First-principles data

r²SCAN ΔSCF run on alpha-Al2O3 (No. 167), La(Al)–H(i) complex, charge -1, atom: Al with 1 H at 1.70 Å and 6 O at 1.85 to 2.20 Å, 1.7 Å from the defect (remark: such values missed their lab check, which had only other elements) finished: core-level Al 2p binding-energy shift (relative to the perfect crystal) = -0.55 eV, initial-state part of the Al 2p shift (relative to the perfect crystal) = -0.34 eV, final-state (screening) part of the Al 2p shift (relative to the perfect crystal) = -0.21 eV
HSE06 ΔSCF on r²SCAN geometries run on w-AlN, C(N)–V(N) complex, charge 0, atom: Al with 1 C at 1.86 Å and 2 N at 1.87 Å, 1.9 Å from the defect (remark: such values missed their lab check, which had only other elements) finished: core-level Al 2p binding-energy shift (relative to the perfect crystal) = -0.41 eV